DFT results

formula  case  functional  remark  log10 of the Cu(111)/SiO₂ uptake rate ratio at 150 °C  log10 of the Cu(111)/SiO₂ uptake rate ratio at 250 °C  log10 of the Cu(111)/SiO₂ uptake rate ratio at 350 °C
Cu(111) (clean) vs. a-SiO₂ (4.1 OH nm⁻²)  initial uptake of pentakis(dimethylamido)tantalum with no inhibitor, precursor pressure of 10 Pa  transition-state theory on rev-vdW-DF2//r²SCAN+rVV10 (no better than guessing on published processes)  this method missed its lab check on sticking probabilities; first steps on ideal surfaces, not a film's selectivity; one patch of a glass that a learned potential made; the slab has a lower form; this approach missed its lab check on selectivity; uptake on Cu(111) may be too high  -0.9  -1.8  -2.3